orthorhombic NiRhCu6 (No. 38); r²SCAN; Im ε_inter at ħω = 0.5 eV 84; Im ε_inter at ħω = 0.75 eV 56; Im ε_inter at ħω = 1 eV 54; Im ε_inter at ħω = 1.25 eV 48; Im ε_inter at ħω = 1.5 eV 38; Im ε_inter at ħω = 2 eV 20
tetragonal YPd15Sn4 (No. 123); r²SCAN; Im ε_inter at ħω = 3 eV 13; Im ε_inter at ħω = 5 eV 6.8
simple cubic tin; r²SCAN; Im ε_inter at ħω = 0.5 eV 29; Im ε_inter at ħω = 0.75 eV 41; Im ε_inter at ħω = 1 eV 104; Im ε_inter at ħω = 1.25 eV 33; Im ε_inter at ħω = 1.5 eV 16; Im ε_inter at ħω = 2 eV 6.3
L12 TaRh3 (No. 221); r²SCAN; Im ε_inter at ħω = 0.5 eV 13; Im ε_inter at ħω = 0.75 eV 21; Im ε_inter at ħω = 1 eV 41; Im ε_inter at ħω = 1.25 eV 34; Im ε_inter at ħω = 1.5 eV 29; Im ε_inter at ħω = 2 eV 41
YCo4Zn (F-43m); r²SCAN; Im ε_inter at ħω = 0.5 eV 78; Im ε_inter at ħω = 0.75 eV 70; Im ε_inter at ħω = 1 eV 48; Im ε_inter at ħω = 1.25 eV 30; Im ε_inter at ħω = 1.5 eV 30; Im ε_inter at ħω = 2 eV 18
hexagonal MnCrN2 (No. 194); r²SCAN; Im ε_inter at ħω = 0.5 eV 27; Im ε_inter at ħω = 0.75 eV 31; Im ε_inter at ħω = 1 eV 25; Im ε_inter at ħω = 1.25 eV 27; Im ε_inter at ħω = 1.5 eV 19; Im ε_inter at ħω = 2 eV 15
Ba2AgZn3 (Cm); r²SCAN; Im ε_inter at ħω = 3 eV 7.3; Im ε_inter at ħω = 5 eV 3.7
hexagonal Mg3Rh2AgIn3 (No. 189); r²SCAN; Im ε_inter at ħω = 3 eV 18; Im ε_inter at ħω = 5 eV 7.5